DFT results

Within r2SCAN+rVV10, a surface Co atom (bonded to 9 Co, and to C of the adsorbate; 0.1 Å above the adsorbate-free surface's top heavy atom; one of 3 alike) beside the adsorbed product of the step NMe2* → NMe* + CH3* (earlier: NMe2 is adsorbed alone) on clean Co(0001) (adsorbed at a surface density of 1.19 × 10¹⁴ per cm²) (remark: the product may have lower forms) is found to have a Co-Co bond length (min) of 2.42 Å, an upper end of the Co–Co bond-length range of 2.49 Å and a substrate–adsorbate bond distance d(Co–C) of 2.18 Å.